{"formula": "Er2Be2GeO7", "sg": "P-421m", "case": "(100) surface", "xc": "r2SCAN", "remark": "4f levels left out", "IP [eV]": 6.38}
{"formula": "MnFeB2", "sg": "Amm2, orthorhombic", "xc": "r2SCAN", "mean atomic volume [Å3/atom]": 8.3}
{"formula": "(101) AgMg2GaTe4 surface", "sg": "I-42m, tetragonal", "xc": "r2SCAN", "E_surf [J m⁻²]": 0.40}
{"formula": "SrHf3N4", "sg": "P6_3/mmc, hexagonal", "xc": "G0W0 from r2SCAN", "τ_e at 2 eV (G₀W₀) [fs]": 6.0, "single-shot GW inelastic MFP of excited electrons at 2 eV [nm]": 3.8, "single-shot GW inelastic MFP of excited electrons at 5 eV [nm]": 0.7, "G0W0 quasiparticle lifetime of holes 2 eV below the Fermi level [fs]": 4.9, "hole λ_inel (2 eV, G₀W₀) [nm]": 2.3}
{"formula": "(100) Hf2Zr2O surface", "sg": "P4/mmm, tetragonal", "xc": "r2SCAN", "E_surf [J m⁻²]": 1.66}
{"formula": "Sc2SnSe", "sg": "R-3m, rhombohedral", "xc": "r2SCAN", "mean atomic volume [Å3/atom]": 23.0}
{"formula": "Sc2N", "sg": "R-3m", "xc": "r2SCAN+rVV10", "hyperbolic window width ΔE [eV]": 0.00, "C*_ab": 20, "lightness index L*": 70, "colour coordinate a*": 1, "b* component in CIE L*a*b* color space": 20, "minimum ħω_p over polarizations [eV]": 2.06}
{"formula": "(114) RbPb2Sn2 surface", "sg": "I4/mmm, tetragonal", "xc": "r2SCAN+rVV10", "E_surf [J m⁻²]": 0.40}
{"formula": "Fe2Al3Si", "sg": "Fd-3m, cubic", "xc": "r2SCAN+DMFT at 600 K with a fixed double counting", "remark": "with mostly assumed scattering", "paramagnetic-state power factor at 600 K from dynamical mean-field theory [μW/(cm K²)]": 0.0, "κ_e(600 K) from paramagnetic DMFT [W/m-K]": 15.5}
{"formula": "Mn2Ga3", "sg": "P4132", "xc": "r2SCAN", "crystallographic density D_x [g cm⁻³]": 6.85, "ΔE vs. competing phases [meV/atom]": 91, "cohesion energy [eV atom⁻¹]": 3.11, "density of states at the Fermi energy [per eV per atom]": 0.50}
{"formula": "PrRuAl4", "sg": "Pmma, orthorhombic", "xc": "r2SCAN", "rigidity modulus [GPa]": 62, "E-modulus [GPa]": 153}
{"formula": "D024 HfPd3", "sg": "P6_3/mmc, hexagonal", "xc": "r2SCAN", "net magnetization [μB/atom]": 0.00}